r²SCAN+rVV10 gives the etch step (*Ge)(*GeH)GeF2 → the surface without it + GeF2(g) (GeF2 leaving; once the site has reacted with 1 HF) on (110)-oriented germanium in which every top surface atom carries one H atom (1.36 nm² cell) a change in outward dipole moment per cell from the initial surface to the transition state of -0.29 e Å and an outward surface dipole change per cell from before to after the step, with any gas-phase product removed of 0.20 e Å.

HSE06 predicts that a vacant In site close to the coherent, pseudomorphic In₀.₅Ga₀.₅As/InP(001) interface (2.2 Å into the In0.5Ga0.5As from interface 1, at a site bonded to 4 As) (remark: one site in one model; the defect moves or rebonds away from this site; this method missed its lab check) has a one third of the trace of the 69Ga hyperfine tensor A, atom with the most spin, charge state 0 of 2043.4 MHz.

rev-vdW-DF2//r²SCAN+rVV10 predicts that a neutral C atom on Si's site in clean Si(001)-2×1, strained by +1.5% in its plane (2.44 nm² cell) (remark: r2SCAN+rVV10 missed its lab check) has an E(layer 2) − E(layer 9), negative if favorable of -0.37 eV.

r2SCAN gives the P-vacancy pair (P_{Si}–V_{Si}) in zinc-blende Si₀.₅Ge₀.₅ (F4̄3m) (an ordered alloy, net spin 0 μB at charge +1 and 1 μB at charge 0) (remark: the same atoms are lower as another defect; the spin is unsure; such values missed their lab check) an emission FWHM at 0 K for electron capture in charge state +1 of 0.06 eV.

HSE06 predicts that Y on Al's site next to interstitial O in α-Al2O3 (R-3c) (charge +2, spin 1, about C1 symmetry, nucleus: Y with 8 O at 2.07 to 2.96 Å, part of the defect, 4.21 Å from the atom with the most spin) has a net spin within the atom's Voronoi cell of 0.004 electrons, a s-orbital spin population in the atom's PAW sphere of 0.001 electrons, a l = 1 component of the spin population in the atom's PAW sphere of 0.007 electrons, an integrated d spin density inside the atomic PAW sphere of 0.004 electrons and an atomic f spin population ρ_f (PAW sphere) of 0.002 electrons.

LAK on r²SCAN geometries predicts that an O atom (bonded to 1 In, 1 Ga and 1 Zn; 3.40 Å from the defect) at an O vacancy with one H 4.2 Å away (charge -1; as H on metal; the missing O was bonded to 2 In and 1 Zn; the metals nearest to the vacant site are In at 1.6 Å, In at 1.8 Å, Zn at 2.2 Å, Zn at 2.6 Å and In at 3.4 Å) in amorphous InGaZnO4 of low density (5.24 g/cm³) (remark: such values missed their lab check; a learned potential made the glass; metals trap two of the electrons, and in HSE06 such forms are almost never as stable as charge +1) has a ¹⁷O quadrupole coupling constant (C_Q) of -4.07 MHz.

r2SCAN gives Ta-for-Ir substitution at the Σ5 (310)[001] symmetric tilt grain boundary in IrAl of CsCl type (one solute atom per 0.85 nm²) (remark: not checked against measurements) a solute binding energy at the most stable site relative to a substitutional site in bulk IrAl, negative if bound of -2.05 eV.

HSE06 on r²SCAN geometries gives a Ga atom (bonded to 4 O at 1.83 to 1.85 Å) in amorphous GaZnO_x (Ga/Zn = 1/2) (defect-free, quenched sample 7) (remark: such values missed their lab check; a learned potential made the glass) a ⁷¹Ga QCC (C_Q) of 4.7 MHz.

r²SCAN+rVV10 gives the etch step *RuO3 + *F → RuO3F(g) (the Ru is an adatom, and takes F from the terrace) on Ru(101̄0) whose terrace holds 1.1 F atoms per nm² (0.92 nm² cell) (remark: r2SCAN+rVV10's magnetism here may be an artefact) a ZPE(TS) − ZPE(IS), with IS the start of the reaction path of -0.01 eV.

r2SCAN gives a Re interstitial in tantalum nitride Ta₄N₅ (I4/m) a Bader charge on Re of 1.01 e, an atomic magnetic moment of rhenium of 0 μ_B, a relaxation volume ΔV_rel of 6.1 Å^3 and a minimum Re-N distance of 2.15 Å.

HSE06 ΔSCF on r²SCAN geometries gives the O atom (of those within 4 Å) whose 1s level changes most at an O vacancy holding one H (charge +1) in amorphous In-Ga-Zn-O (In:Ga:Zn = 2:1:3) (remark: not checked against measurements; a learned potential made the glass; some sites include a lasting rearrangement of the glass) an O 1s ΔBE spread (1σ over 21 sites) of 0.40 eV.

ωB97M-V/SMD//B3LYP-D4 gives aqueous Si-N scission with HF as the etching species (Si(OH)₃-N(CH₃)SiH₃ cluster for SiCN) (3 further explicit waters, etchant at 1 mol/L, associative path) (remark: this method missed its lab check; ωB97M-V's Si-N barriers are far below those from measured etch rates) a Δ‡G at 25 °C (greatest increase from the reactants or any preceding local minimum) of 36.5 kJ mol⁻¹, a log10 k (Eyring, per bond, k in s⁻¹, 25 °C, 1 M etchant) of 6.4 and an Eyring log(k_2/M⁻¹ s⁻¹) per bond at 25 °C and infinite dilution of 6.4.

r²SCAN+rVV10 gives the band of the rock of CH3 bonded to C (mixed with the C-C stretch of CH3 bonded to C; the 3rd highest in wavenumber of 5 such; 4 modes per cell) at the reacting site after the step O-SiMe3* + [AlMe2(OiPr)]2 → O-Al2Me3(OiPr)2* + SiMe4 (earlier: SiMe3(NMe2) binds at O-H and loses NMe2 as HNMe2) on α-cristobalite SiO₂(101) surface with 4.9 single silanol groups per nm² (1.6 nm² cell) (remark: the product may have lower forms) a share of the assigned vibration in the band of 72 %.

DD-PBE0 on HSE06 geometries predicts that the Ta-Y pair (Ta_{Hf}–Y_{Hf}) in polar orthorhombic hafnium oxide (Pca2₁) (charge -1, spin 1/2, about C1 symmetry, nucleus: Hf with 7 O at 2.04 to 2.24 Å, 3.47 Å from the atom with the most spin) (remark: the electron may be partly the host's own) has a net spin within the atom's Voronoi cell of 0.005 electrons.

HSE06 ΔSCF gives a Hf atom (bonded to 6 O at 2.02 to 2.16 Å; 2.3 Å from the defect's centre; 6.5 Å into the orthorhombic Hf0.5Zr0.5O2 from the interface) at an O vacancy (charge +2; 5.9 Å into the orthorhombic Hf0.5Zr0.5O2 from the interface) in a stack of orthorhombic Hf0.5Zr0.5O2(100) on amorphous SiO2 (remark: atoms' shifts narrowly missed their lab check; one small model of the interface; the alloy is an ordered stand-in; the frozen core made Hf's shifts 21% too large in test molecules) a Hf 4f XPS shift relative to the mean line of pristine orthorhombic Hf₀.₅Zr₀.₅O₂ of 0.36 eV.

HISS gives a substitutional Y impurity at the Al site in wurtzite aluminum nitride (net spin 1 μB at charge +1 and 0 μB at charge 0) (remark: such values missed their lab check) an emission FWHM at 0 K for electron capture in charge state +1 of 0.55 eV.

HISS gives C on Si's site with added H near the interface of nitrided SiO2 on the polar faces of 4H-SiC (3.2 Å into the 4H-SiC from interface 1, the Si face, (0001), of 4H-SiC against nitrided SiO2) (remark: one site in one model; shallow levels aren't counted; the passivant doesn't stay bonded at the defect) a trap charge state in equilibrium with E_F at E_v of 4H-SiC of 1 e and a most stable charge state when E_F lies at the CBM of 4H-SiC of -1 e.

DD-PBE0 on r²SCAN+rVV10 geometries gives the perovskite modification of GdScO₃ ((110) film at -2% biaxial strain, space group Pnma) (remark: not checked against measurements; 4f levels left out) a calculated band gap of 6.51 eV.

RPBE//rev-vdW-DF2 gives the reaction Si3H8* → SiH3SiH2SiH2* + H* on Si-terminated MnP-type RhSi(011) (axes b < a < c) precovered with 4.4 CH2CHCH2 per nm² (1.58 nm² cell) (remark: the layer rearranges into a higher form than its reference, and a lower one may exist; the reactant is unbound in this method, so this means little) an E_TS − E_IS, with the adsorbed reactant as initial state of 2.23 eV.

HSE06 on r²SCAN geometries gives an O atom (bonded to 2 In and 1 Zn; 2.82 Å from the defect) at interstitial H (charge -1; as a hydroxyl; nearest metals In at 2.6 Å, Zn at 2.6 Å, Zn at 2.6 Å, In at 2.7 Å and In at 2.8 Å) in amorphous In-Ga-Zn-O (In:Ga:Zn = 2:1:2) (remark: such values missed their lab check; a learned potential made the glass; it may ionize in a larger cell; metals trap two of the electrons, and in HSE06 such forms are almost never as stable as charge +1) a ¹⁷O quadrupole coupling constant (C_Q) of 5.53 MHz.

RPBE//rev-vdW-DF2 gives the reaction PtCl2(CO)2* + Si* → PtCl(CO)2* + SiCl* on Si-terminated PtSi(011) (axes b < a < c) precovered with 15.8 Si per nm² (1.58 nm² cell) (remark: the surface itself rearranges; an adsorbed state may be short-lived; the search may have missed a lower arrangement of the layer; a lower path, on which other bonds change too, may exist; the barrier may be too low, as DFT didn't follow the whole path; DFT didn't follow the whole path; further bonds break past the saddle) an energy barrier measured from the isolated adsorbed reactants of 1.19 eV.

r²SCAN ΔSCF on r²SCAN+rVV10 geometries predicts that a surface O atom (bonded to 2 H and Zn; donating 2 H bonds to O; 0.6 Å above the adsorbate-free surface's top heavy atom) beside intact adsorbed hexafluoroacetylacetone (enol) on hydroxyl-covered wurtzite-type ZnO(0001) bearing 5.6 bridge-bonded OH groups per square nanometer (coverage 0.92 per nm²) (remark: its lab check passed, but had no case like this; the slab has an unscreened polarization field; the slab's own field lowers the top's lines by roughly 0.2 eV against the substrate's; a bond of the surface opens) has an O 1s BE (vs. E_vac of the adsorbate-free surface, one-point calibration to experiment) of 535.78 eV, an O 1s core-level shift with respect to the substrate line of 2.50 eV and a ΔBE_initial(O 1s) vs. substrate peak of 0.76 eV.

LDA on r²SCAN+rVV10 geometries gives WZ Zn₀.₆₇Mg₀.₃₃O(0001) between Zr-terminated ZrB₂(0001) plates with no voltage across them (8 cation planes thick, ordered alloy with zigzag chains of the rarer cation, AlB2-type ZrB2 strained to fit the film, single domain) (remark: not checked against measurements; an interface reacted; sensitive to the k-mesh; carriers spilled into the film in r2SCAN+rVV10, so barriers and fields reflect a pinned band edge, not the interface) an electric field in the film perpendicular to the interfaces (positive in the polarisation direction) of 4.1 MV/cm.

HSE06 gives a W interstitial in ordered Ga₀.₈₇₅Al₀.₁₂₅As (F4̄3m) (an ordered alloy) a distance between W and its nearest neighbor Ga in the +2 charge state of 2.56 Å, a distance between W and its nearest neighbor Ga in the +1 charge state of 2.54 Å and a distance between W and its nearest neighbor Ga in the 0 charge state of 2.53 Å.

r²SCAN on HSE06 geometries gives the In-vacancy pair (In_{Ga}–V_{Ga}) in α-gallium nitride (charge -1, spin 1, about Cs symmetry, nucleus: In with 4 N at 2.04 to 2.19 Å, part of the defect, 4.57 Å from the atom with the most spin) an e²Qq/h of ¹¹⁵In of -223 MHz and a net spin within the atom's Voronoi cell of 0.001 electrons.

r²SCAN+rVV10 gives non-polar orthorhombic (Pbcn) Hf0.5Zr0.5O2 with C on 3.12% of the anion sites and compensating vacancies on 3.12% of the O sites (stress-free, one quasi-random Hf16Zr16C2O60 cell) a volume per cation of 36.33 Å^3.

HSE06 on r²SCAN geometries gives a Ga atom (bonded to 5 O at 1.84 to 2.02 Å) in amorphous InGaO_x (In/Ga = 1/2) (defect-free, quenched sample 5) (remark: such values missed their lab check; a learned potential made the glass) a ⁷¹Ga QCC (C_Q) of -9.5 MHz.

r²SCAN+rVV10 gives one H2O molecule in vitreous TiO₂ (at one cell's bottleneck, in a ring of 7 Ti and 7 O atoms, centred 1.6 Å from the nearest atom of the undisturbed glass, closest contact H to O 1.48 Å) (remark: a learned potential made the glass; bonds of the glass change; for the intact gas, which may also react with the glass; a lower path may be missing) a diffusion jump length λ of 1.3 Å, a net displacement of the most displaced host atom in the barrier-crossing event of 1.7 Å, an activation energy for that single hop out of the shallower well (coarser computational settings) of 0.58 eV and an energy barrier for that single jump from its lower-energy side at coarser settings of 0.80 eV.

RPBE//rev-vdW-DF2 predicts that the reaction TaH(Cp)* → TaH* + (Cp)* on N-terminated ε-TaN(10-11) (remark: a much lower path may exist; only an estimate, as no saddle converged) has an E_TS − E_IS, with the adsorbed reactant as initial state of 2.35 eV.

r2SCAN predicts that an O atom (bonded to 2 In and 2 Zn; 3.78 Å from the defect) at an O vacancy (charge +2; the missing O was bonded to 2 In and 1 Zn; nearest metals In at 2.4 Å, Zn at 2.6 Å, In at 2.8 Å, In at 3.0 Å and In at 3.1 Å) in amorphous InZnO_x (In/Zn = 2/1) (remark: such values missed their lab check; a learned potential made the glass) has a ¹⁷O quadrupole coupling constant (C_Q) of 2.21 MHz and an EFG tensor asymmetry of 0.58.

r²SCAN on r²SCAN+rVV10 geometries predicts that a surface O atom (bonded to H and 2 La, and to Al of the adsorbate; 0.2 Å above the adsorbate-free surface's top heavy atom) beside the adsorbed product of the step O-H* + AlMe3 → O-AlMe2* + CH4 on hydroxylated h-La₂O₃(0001) with 10.0 OH nm⁻² (coverage 0.83 per nm²) (remark: one of several forms of this termination; the surface is metastable, as it has a lower form; the product may have lower forms) has a ground-state partial charge on O from Bader analysis of -1.44 e.

rev-vdW-DF2 gives an antiparallel bilayer of CdCl2 sliding from AbC AcB to AbC BaC stacking (sites lettered from the bottom, anions in capitals) (remark: not checked against measurements; this method probably binds layers somewhat too strongly) an interlayer binding energy per unit area of 11.85 meV/Å², an energy barrier to lateral sliding of the layers of 13.04 meV per unit cell and a sliding energy barrier per unit area of 1.026 meV/Å².